DFT results

At the r2SCAN (VASP) level, interstitial K at the coherent twin boundary on (111) in Si (elemental silicon) (space group Fd-3m, cubic) (q = +1) shows a QTAIM charge of K at the energetically most favorable site in the fault of 0.6 e, a distance from K to its nearest Si neighbour at the most energetically favourable site in the fault of 2.695 Å, a Bader charge on K in the bulk-like region far from the fault of 0.5 e and a shortest nearest-neighbour distance d(K–Si) at a site remote from the fault of 2.587 Å. At the ωB97X-D3(BJ) level, gaseous V(CF3)Cl3⁻ (triplet, anion of: trichloro(trifluoromethyl)vanadium) shows a zero-point energy correction of 0.452 eV, a smallest harmonic wavenumber of 49 cm⁻¹ and a highest harmonic frequency ω_max of 1173 cm⁻¹. At the GGA-PBEsol level, Al-Sc divacancy in Al3Sc (space group Pm-3m) (remark: the same calculation in r2SCAN missed its lab check on diffusion in compounds) shows an effective E_f of the defect in stoichiometric material at 300 °C of 2.57 eV. According to r²SCAN, amorphous indium gallium oxide (In:Ga = 2:1 in atomic ratio) with interstitial chlorine (charge -1, as a chloride ion, with Cl bonded to Ga at 2.51 Å) (remark: a learned potential made the glass) has a harmonic frequency of the defect's highest localized mode with the host clamped of 259 cm⁻¹ and a QTAIM charge of that Cl atom of -0.72 e. At the r²SCAN level, an O atom (bonded to 1 In, 1 Ga and 1 Zn at 1.81 to 2.13 Å) in amorphous indium gallium zinc oxide with an atomic ratio of In:Ga:Zn = 2:1:1 (quenched sample no. 6, free of defects) (remark: such values missed their lab check; a learned potential made the glass) shows a ¹⁷O QCC (C_Q) of 4.01 MHz and an asymmetry parameter η of the electric field gradient tensor of 0.87. According to HSE06 on r2SCAN geometries, a Zn atom (bonded to 4 O; 3.31 Å from the defect) at an O vacancy (charge +2; the missing O was bonded to 2 In and 2 Ga; nearest metals Ga at 2.2 Å, In at 2.3 Å, Ga at 2.3 Å, In at 2.7 Å and Zn at 3.0 Å) in InGaZnO₄ (amorphous) (remark: such values missed their lab check; a learned potential made the glass; includes a lasting rearrangement of the glass) has an electric quadrupole interaction constant C_Q(⁶⁷Zn) of -15.4 MHz. According to r²SCAN, wurtzite AlN with La on 8.33% of the cation sites ((0001) film at -3% biaxial strain, one quasi-random Al44La4N48 cell) (remark: not checked against measurements) has an open-circuit LA velocity along c, vL^D of 10.19 km s⁻¹. According to ωB97M-V without VV10//ωB97X-D3(BJ), gaseous Ta(O)H2 (name: dihydridooxotantalum) has a magnitude of the dipole moment of 3.54 D. At the DD-PBE0 level, the nitrogen-on-oxygen substitutional defect in amorphous indium-gallium-zinc oxide (In:Ga:Zn molar ratio of 10:1:1) (in place of an O atom that was bonded to four In atoms at 2.11, 2.18, 2.20 and 2.44 Å) (remark: a learned potential made the glass; not checked against measurements, and a related check on crystals missed; a single hole may be bound too weakly; one site in one model) shows an effective correlation energy U of -0.55 eV. At the harmonic transition-state theory on r2SCAN+rVV10//rev-vdW-DF2 level, the reaction TiF4* + Si* → TiF3* + SiF* on Si-terminated C49-TiSi2(021) (axes a < c < b) (remark: the same calculation in rev-vdW-DF2 missed its lab check on barriers; the surface itself rearranges; DFT didn't follow the whole path) shows a log10 of the site-normalized backward rate constant in s⁻¹ at unit coverages, 300 °C of 0.1. According to r2SCAN+rVV10//rev-vdW-DF2, CHCHCHCHCHC(a) → CHCHCH(a) + CHCHC(a), TiN(100), N/Ti termination (remark: not checked against measurements) has a ΔE of reaction with adsorbates at infinite separation of 1.22 eV. According to ωB97M-V/SMD//B3LYP-D4, the intermediate in the aqueous oxidation of the Si-Si bond of Si(OSiH3)3-SiH3 (a cluster model of silicon under its native oxide) by HO2⁻ (3 further explicit waters, etchant at 1 mol/L, multistep oxidation; at this point: adduct) has a WBI(Si–Si_leaving) of 0.83, a partial charge on the central Si from IAO population analysis of 1.51 e and an IAO charge q(Si) of the leaving atom of 0.28 e. At the GGA-PBEsol level, Be-substituted rocksalt MgO (2 Be_Mg per 16-f.u. cell) ((001)-oriented film, +1% biaxial epitaxial strain, one SQS supercell, P1 symmetry, apc ≤ bpc) (remark: not checked against measurements; includes local shifts around the defects) shows an average polar displacement of Mg along a of 0.030 Å, a mean Mg polar displacement along the b axis of 0.015 Å, an average polar shift of Mg in the c direction of 0.024 Å and a point-charge polarization with formal ionic charges of 19.6 μC cm⁻². At the r²SCAN level, the 180° domain wall on the (10-10) plane in wurtzite ZnO (IDB* zigzag inversion domain boundary, -1% biaxial strain perpendicular to the c axis) (remark: not checked against measurements) shows a wall energy of 178.5 mJ/m², a DW migration barrier (whole wall, one step) of 268.1 mJ/m² and a polarization change across the domain wall of 178.0 μC cm⁻². According to r2SCAN+rVV10 on rev-vdW-DF2 geometries, an ordered monolayer of the thiol C2H6S (R-SH → RS* + ½ H2, R = ethyl) on pristine Ru(0001) (3.97 × 10¹⁴ molecules/cm², 1 per cell) (remark: not checked against measurements) has a grafting energy per molecule from the vapour onto the ungrafted surface (favourable when negative) of -2.47 eV and a Φ_bare of 5.17 eV. According to r2SCAN+rVV10, an orthorhombic (Pca2_1) Hf₀.₅Zr₀.₅O₂(111) ferroelectric capacitor with Ru(0001) electrodes at zero bias (film thickness 6 cation planes, ordered cation arrangement, misfit strain taken up by hcp Ru, sharp interfaces, no domain walls, P measured from cubic fluorite, H-rich upper interface (+1/2 per outermost cation), P toward the lower interface) (remark: not checked against measurements) has a polarisation along the film normal at mid-thickness as a proportion of its bulk value of 106 %.